Relaxed structures from a DFT study of a 3-layer stack of α-In2Se3-type In2S3 (fourfold side down) in AbBcA BcCaB CaAbC stacking; sites lettered from the bottom, anions in capitals

They can include metastable forms, forms that only their symmetry keeps from distorting, and reference structures, such as a clean host or a free molecule. Many lattices were held, and may come from another functional.

A free-standing sheet (6 In and 9 S atoms), relaxed in r2SCAN+rVV10:
15
Lattice="3.3495 -1.9338 0 3.3495 1.9338 0 0 0 40" pbc="T T F"
S 0 0 7.496
In 2.233 0 8.635
S 2.233 0 11.028
In 4.466 0 12.641
S 0 0 13.856
S 2.233 0 16.832
In 4.466 0 17.962
S 4.466 0 20.355
In 0 0 21.965
S 2.233 0 23.181
S 4.466 0 26.155
In 0 0 27.285
S 0 0 29.679
In 2.233 0 31.297
S 4.466 0 32.512

A free-standing sheet (6 In and 9 S atoms), relaxed in rev-vdW-DF2:
15
Lattice="3.3693 -1.9453 0 3.3693 1.9453 0 0 0 40" pbc="T T F"
S 0 0 7.533
In 2.246 0 8.689
S 2.246 0 11.106
In 4.492 0 12.712
S 0 0 13.949
S 2.246 0 16.803
In 4.492 0 17.952
S 4.492 0 20.369
In 0 0 21.972
S 2.246 0 23.211
S 4.492 0 26.062
In 0 0 27.211
S 0 0 29.628
In 2.246 0 31.243
S 4.492 0 32.478

A free-standing sheet (6 In and 9 S atoms), relaxed in optB86b-vdW:
15
Lattice="3.3621 -1.9411 0 3.3621 1.9411 0 0 0 40" pbc="T T F"
S 0 0 7.514
In 2.241 0 8.674
S 2.241 0 11.088
In 4.483 0 12.697
S 0 0 13.935
S 2.241 0 16.801
In 4.483 0 17.953
S 4.483 0 20.368
In 0 0 21.973
S 2.241 0 23.213
S 4.483 0 26.076
In 0 0 27.229
S 0 0 29.644
In 2.241 0 31.259
S 4.483 0 32.496

A free-standing sheet (6 In and 9 S atoms), relaxed in LDA:
15
Lattice="3.3121 -1.9122 0 3.3121 1.9122 0 0 0 40" pbc="T T F"
S 0 0 7.815
In 2.208 0 8.954
S 2.208 0 11.339
In 4.416 0 12.91
S 0 0 14.136
S 2.208 0 16.85
In 4.416 0 17.985
S 4.416 0 20.371
In 0 0 21.938
S 2.208 0 23.166
S 4.416 0 25.876
In 0 0 27.011
S 0 0 29.397
In 2.208 0 30.975
S 4.416 0 32.196
